First-principles data

DFT-LDA run on perovskite KTaO3 with 4 Nb for Ta in 8 formula units, one quasi-random cell, stress-free, space group Cc, pseudocubic axes a ≤ b ≤ c, single domain at 0 K and fixed strain (remark: the same calculation in r2SCAN+rVV10 missed its lab check; seems to include a switch that may be irreversible; the cell is polar, so this may be a frozen ferroelectric's response; the soft mode is very sensitive to the pseudopotentials) finished: a-axis relative permittivity between −1 and +1 MV/cm = 203, induced dipole moment per unit volume along a at 1 MV/cm (stiffer bias polarity) = 8.50 μC/cm2, stored energy density at 1 MV/cm along a (stiffer field polarity) = 3.50 J/cm³, induced dipole moment per unit volume along a at 1 MV/cm (softer bias polarity) = 27.33 μC/cm2, dielectric energy density under 1 MV/cm applied in the more polarizable sense along a = 3.56 J/cm³